DFT results

Q: What does HSE06 (partly with r2SCAN force constants) + T-matrix and Boltzmann transport give for a Pt_{Al} center in Al1 N1 (q = -3, Pt relaxed off-site, no electron–phonon scattering, defect density 1e20 cm⁻³, isotropic average) (remark: the same calculation in r2SCAN missed its lab check on dopants that give free carriers; the defect's scattering is probably a little low)?
A: The phonon thermal conductivity at 300 K with defect-induced force-constant changes but no mass difference is 128 W m⁻¹ K⁻¹.

Task: estimate the ωB97M-V without VV10//ωB97X-D3(BJ) result for gaseous HfCp(OMe) (name: (cyclopentadienyl)(methoxo)hafnium) (remark: not checked against measurements; spin-contaminated).
Answer: isotropic static electronic polarizability 19.6 Å3

Task: estimate the ωB97M-V//ωB97X-D3(BJ) result for the gas-phase dissociative electron attachment e⁻ + AlMe2(NH2) → AlMe2 + NH2⁻ (remark: not checked against measurements).
Answer: thermodynamic energy threshold E_thr at 0 K 4.10 eV

Task: estimate the LAK result for As1 Pb2 Pd3 [#36] (r2SCAN-relaxed structure, c < b < a).
Answer: average Fermi velocity 6.24 ×10⁵ m/s

Task: estimate the rev-vdW-DF2//r2SCAN+rVV10 result for the etch step (*N)2(*NH)SiF + H2S(g) → (*N)2SiF(SH)···*NH2 (H2S adding across the Si-N back bond (to *NH)) on β-Si₃N₄(0001) slab capped with 6.0 NH₂/nm² and 6.0 NH/nm² (in-plane cell area of 1.50 nm²) (remark: r2SCAN+rVV10 missed its lab check on barriers).
Answer: activation energy from the adsorbed state 1.30 eV, barrier height relative to the separated reactants 1.02 eV, reverse activation barrier measured from an intermediate state 0.69 eV and overall activation energy (maximum energy increase from any state to any subsequent state) 1.30 eV

Task: estimate the r2SCAN-D4//PBE0-D3(BJ) result for the gas-phase reaction Al(CH3CH(CH2)CH3)2(CH3) → Al(CH3CH(CH2)CH3)2 + CH3 (remark: not checked against measurements).
Answer: reaction enthalpy at 298 K 320.3 kJ mol⁻¹

Q: What does transition-state theory on CCSD(T)//PBE0-D3(BJ) give for the gas-phase reaction Ir(MeCp)(chd) + NH3 → Ir(NH2)(chd) + MeCpH (chd: 1,3-cyclohexadiene) (remark: not checked against measurements; the saddle lies below the separated products; the barrier from the reactants' complex may be much higher)?
A: The log10 of the pseudo-first-order rate constant in s⁻¹ at 100 Pa of co-reactant and 200 °C is -16.7, the log10 of the pseudo-first-order rate constant in s⁻¹ at 100 Pa of co-reactant and 300 °C is -13.4 and the log10 of the pseudo-first-order rate constant in s⁻¹ at 100 Pa of co-reactant and 400 °C is -11.1.

Q: What does r²SCAN give for an O atom (bonded to 3 In and 1 Zn at 1.91 to 2.25 Å) in a-In–Ga–Zn–O with cation ratio In:Ga:Zn = 4:2:3 (sample 6, generated by quenching, no defect introduced) (remark: such values missed their lab check; a learned potential made the glass)?
A: The C_Q (e²qQ/h) of ¹⁷O is 1.93 MHz and the ηQ is 0.78.

Q: What does B2GP-PLYP-D3(BJ)//ωB97X-D3(BJ) give for the gas-phase dissociation AlCl2(OSiMe3) → AlCl(OSiMe3) + Cl (remark: not checked against measurements)?
A: The BDE(0 K) is 4.97 eV.

Task: estimate the r2SCAN ΔSCF result for a Ge_{B} center in cubic BAs (charge +1, atom: As with 3 B at 2.05 Å and 1 Ge at 2.32 Å, 2.3 Å from the defect) (remark: such values missed their lab check).
Answer: As 3d BE shift vs. pristine crystal 0.60 eV, initial-state contribution to the As 3d core-level shift relative to the perfect crystal 0.67 eV and core-hole screening component of the arsenic 3d XPS chemical shift vs. the defect-free crystal -0.07 eV

Task: estimate the HSE06+D3(BJ) result for interstitial H near the interface of h-BN on monolayer MoS2 (3.6 Å into the h-BN from interface 2, bonded to 1 N at charge +1, bonded to 2 B at charge -1) (remark: one site in one model; one charge is only metastable; includes a wider rearrangement of the stack; not converged with the cell's size; this method missed its lab check).
Answer: (+1/0) charge transition level above the VBM of monolayer MoS₂ 3.28 eV, transition level below conduction band of monolayer MoS2 (+1/0) -1.16 eV, transition level above valence band of h-BN (+1/0) 3.69 eV, transition level below conduction band of h-BN (+1/0) 1.84 eV, (+1/-1) charge transition level above the VBM of monolayer MoS₂ 2.56 eV and transition level below conduction band of monolayer MoS2 (+1/-1) -0.44 eV

Task: estimate the r2SCAN+rVV10 result for magnesium and zirconium co-doped zinc blende GaN, 16.7 at.% Mg and 16.7 at.% Zr on the cation sublattice (unstressed, disorder represented by a single Ga₃₂Mg₈Zr₈N₄₈ quasirandom cell).
Answer: N effective coordination number 3.9 and average bond length lav of N 1.989 Å